Calculated properties

Crystal & Functional & Remark & Result \\
\hline
W(100)/1L-PbI2 contact & r2SCAN+rVV10 & the sheet didn't stay whole & unrelaxed work of separation 2.794 J/m²; spacing 2.413 Å; work function of the contact 4.212 eV; change of vacuum level on adding the sheet 0.353 eV \\
MoRu–HfO2 interface & r²SCAN & a learned potential made the glass; this method failed a lab check: effective work function on HfO₂ & effective work function 4.065 eV \\
tetragonal Mo2B(211)/cubic CuI(110) & r2SCAN+rVV10 with HSE06 band edges & this method failed a lab check: a barrier's change between two metals on one substrate & electron barrier 1.28 eV; hole barrier 1.27 eV \\
ZrC(100)/1L-ZrSe3 contact & r2SCAN+rVV10 & the sheet didn't stay whole & unrelaxed work of separation 0.966 J/m²; spacing 3.004 Å; work function of the contact 4.145 eV; change of vacuum level on adding the sheet 1.160 eV \\
3C-SiC(110) contacted by TiGe2 & r2SCAN with HSE06 band edges & this method failed its lab check & electron barrier 0.53 eV; hole barrier 1.69 eV \\
I4/m CsAgO(101) on I-42d MgGeP2(100) & r2SCAN+rVV10 & - & work of separation 0.81 J/m²; shortest distance across 1.76 Å; interface dipole -2.08 eV \\
C49-TiSi2 on AlP(001) & r²SCAN & - & interface energy 0.55 J/m² \\
monoclinic Y2SiO5(11-1) on a hexagonal Ru(10-11) substrate & r2SCAN+rVV10 & this method missed its lab check & static permittivity of the film's bulk crystal along the normal 11.3; electronic permittivity of the film's bulk crystal along the normal 3.33 \\